Simulation summary

With r2SCAN+rVV10, we obtain for the reaction Si-O + H2 → Si-H + H-O of one molecule with one Si-O bond in FSG (SiOF) with 7 at.% F (modeled as Si<sub>36</sub>F<sub>8</sub>O<sub>68</sub>) (at one 1.62 Å bond picked for a low transition state, with the attacked Si bonded to 1 F and 3 O, and the leaving O to 2 Si at an angle of 122° to the bond, before the molecule comes) (remark: the glass is a bond-switching model) an attacked-Si Bader charge of 3.27 e and an AIM charge on the departing oxygen atom of -1.62 e.

With ωB97M-V//ωB97X-D3(BJ), we obtain for the gas-phase dissociative ionization e⁻ + Nb(OEt)2 → Nb(OEt) + OEt⁺ (rearranged) + 2 e⁻ (remark: not checked against measurements) a reaction threshold energy from thermochemistry at 0 K of 11.36 eV.

With r2SCAN + transition-state theory with r2SCAN vibrations, we obtain for the Al atom adsorbed on Al/Cu-terminated CuAl(20-1) (C2/m phase) (surface atoms shifted to the lowest-energy configuration found at the cut's own periodicity, cell setting with β = 125°) (remark: this method missed its lab check on pure metals' adatoms; this form of the face wouldn't be stable in equilibrium) a log₁₀(D<sub>∥</sub> / cm² s⁻¹) of the defect at 300 °C, parallel to [0-10] of -6.9, a log10(δD_s / cm³ s⁻¹) at 100 °C along [0-10], stoichiometric crystal of -21.1, a log10(δD_s / cm³ s⁻¹) at 300 °C along [0-10], stoichiometric crystal of -17.2 and a log10(δD_s / cm³ s⁻¹) at 400 °C along [0-10], stoichiometric crystal of -16.1.

With DD-PBE0 on HSE06 geometries, we obtain for a V<sub>Al</sub>-O<sub>N</sub> pair in wurtzite aluminum nitride (P6<sub>3</sub>mc, no. 186) (charge 0, spin 1, about Cs symmetry, nucleus: Al with 4 N at 1.87 to 1.89 Å, 1.87 Å from the atom with the most spin, mean of 2 alike, the lower in isotropic coupling's size of 2 such) (remark: the sign means little, as η is near 1) a ²⁷Al C<sub>Q</sub> of 2.64 MHz.

Calculations on the gas-phase dissociative ionization e⁻ + Ru(C4H6)(CO)3 → Ru(CO)3⁺ + 1,3-C4H6 + 2 e⁻ (ligand: butadiene) with PBE0-D3(BJ)//ωB97X-D3(BJ) (remark: not checked against measurements) yield a reaction threshold energy from thermochemistry at 0 K of 10.22 eV.

With LAK on r2SCAN geometries, we obtain for an In atom (bonded to 5 O at 2.05 to 2.47 Å) in amorphous In-Ga-Zn oxide (In:Ga:Zn = 3:1:1) (defect-free, quenched sample 1) (remark: such values missed their lab check, which had only other elements; a learned potential made the glass; the sign means little, as η is near 1) a ¹¹⁵In quadrupole coupling C_Q (eQV_zz/h) of 196 MHz.

Calculations on Ru(c-C(CH<sub>2</sub>CH<sub>2</sub>)CHCHCHCHCH)* → Ru* + c-C(CH<sub>2</sub>CH<sub>2</sub>)CHCHCHCHCH* on Ru(10-15) with harmonic transition-state theory on optB88-vdW//rev-vdW-DF2 (remark: the same calculation in rev-vdW-DF2 missed its lab check on barriers; the barrier may be too low, as DFT didn't follow the whole path) yield a log10 of the forward rate constant in s⁻¹ at 200 °C of 1.9, a log10 of the forward rate constant in s⁻¹ at 300 °C of 3.8, a log10 of the forward rate constant in s⁻¹ at 400 °C of 5.1 and a log10 of the reverse rate constant in s⁻¹ at 300 °C, per site at unit coverages of 5.7.

With scalar-relativistic r2SCAN, we obtain for a free pair of neutral yttrium and iodine atoms (best candidate found for the electronic ground state) a HOMO energy at 1.4 Å of -3.34 eV, a HOMO energy at 1.5 Å of -3.03 eV, a HOMO energy at 1.6 Å of -3.47 eV, a HOMO energy at 1.8 Å of -3.58 eV, a HOMO energy at 2 Å of -3.60 eV and a HOMO energy at 2.2 Å of -3.72 eV.